Calculated properties

crystal	case	theory	remark	result
Si dangling bond (backed by three N) after S addition, near the interface of Si3N4 on the polar faces of GaN	1.0 Å into the amorphous Si3N4 from interface 2, the N face, (000-1), of GaN against Si3N4	HISS	one site in one model; a lower structure may be missing; the passivant also bonds to other atoms; its rebonding leaves an atom further out short of a bond; involves a charge at which the stack's own anions bond to each other; the same calculation in HSE06 missed its lab check	E_t − E_v (+1/-1), GaN 2.55 eV
a Ga vacancy near the interface of HfO2 on GaN(0001)	6.1 Å into the GaN from interface 1, the Ga face, (0001), of GaN against HfO2, at a site bonded to 4 N	hybrid DFT (HSE06)	one site in one model; a metastable level; the defect moves or rebonds away from this site; this method missed its lab check	E_t − E_v (+3/+2), GaN 1.12 eV; thermodynamic transition level (+3/+2), energy below the conduction band edge of GaN 2.09 eV; +3/+2 CTL referenced to the VBM of amorphous HfO2 2.24 eV; trap depth below the conduction band of amorphous HfO2, +3/+2 transition 3.31 eV
gallium vacancy near the interface of Al2SiO5 with the (0001) surface of GaN	6.1 Å into the GaN from interface 1, the Ga face, (0001), of GaN against Al2SiO5, at a site bonded to 4 N	TASK	one site in one model; the same calculation in HSE06 missed its lab check	E_t − E_v (0/-1), GaN 0.77 eV; E_t − E_v (-1/-2), GaN 1.22 eV; E_t − E_v (-2/-3), GaN 1.64 eV
N on O's site near the interface of SiO2 on the polar faces of GaN	1.3 Å into the amorphous SiO2 from interface 1, the Ga face, (0001), of GaN against SiO2, at a site bonded to 1 Ga + 1 Si	HISS	one site in one model; a metastable level in HSE06; includes a wider rearrangement of the stack; not converged with the cell's size; the same calculation in HSE06 missed its lab check	E_t − E_v (+3/+2), GaN 1.93 eV